crystal; space group; case; functional; remark; result
InGa4P2As3; R3m; biaxial ε∥ = +2.4%, (0001) plane; PBEsol+D3(BJ); -; calculated E_gap 0.25 eV
Zr6Cr3NiIr2; Cmmm; -; PBEsol+DMFT; -; "largest lasting magnetic moment of any d shell in the paramagnetic regime 1.247 μB; largest instantaneous d-shell moment m_inst 2.345 μB; quasi-particle mass in units of the bare band mass 1.869"
Sr2MgPbS4; P2/m; -; rev-vdW-DF2; -; mh* (harmonic average over directions) 0.606 m₀
Sc2GaP; Cmcm; biaxial ε∥ = -0.5%, (001) plane; MACE-MPA-0 (machine-learned potential); without LO-TO splitting; highest optical phonon frequency at Γ 363 1/cm
MnIn; P4/mmm; -; PBEsol+SOC; -; "N(E) within ~0.2 eV of EF 0.642 states/eV per atom; largest single-site spin moment (m_max) 2.794 μB; largest magnitude of the atomic orbital moment μL 0.017 μB"
Co2PtNi; I4/mmm; -3% biaxial strain in the (100) plane; HISS; -; calculated E_gap 0.00 eV
RbSr2TaO5; Immm; -; r²SCAN; -; "volumetric mass density 5.957 g/cm^3; average nearest-neighbor distance 2.226 Å; lattice parameter along the a axis 4.022 Å; b-axis length 6.295 Å; c 11.49 Å; average distance from the Sr site to its 7 nearest neighbors 2.591 Å"
KGaSe2; I-42d; -; DFT-LDA; -; V/N 27.1 A^3/atom
Zr2WN; P63/mmc; -; r²SCAN; -; "volumetric mass density 9.876 g/cm^3; average nearest-neighbor distance 2.447 Å; lattice parameter along the a axis 3.136 Å; c 15.02 Å; average distance from the W site to its 12 nearest neighbors 3.071 Å"
Ti3Ir2NiGa2Al; Amm2; -; r²SCAN; -; calculated E_gap 0.00 eV
GeSi2C3; P3m1; -; GGA-PBEsol; -; V/N 10.8 A^3/atom
Cr3Si; Fm-3m; -; SevenNet-0 (machine-learned potential); -; lowest q = 0 optical phonon frequency ν_opt (minus sign if imaginary) 67.51 1/cm
Zr2Sn3S10; P-3m1; -; DFT-LDA; -; electron band mass 0.60 m₀
Cu3Au-type TiIr3; -; biaxial ε∥ = -1%, (001) plane; SevenNet-0 (machine-learned potential); without LO-TO splitting; highest optical phonon frequency at Γ 177 1/cm
HfMoGe4; C2/m; -; r2SCAN+SOC; -; V/N 16.4 A^3/atom
Nb2PtAl3; Cmmm; -; HSE; -; calculated E_gap 0.00 eV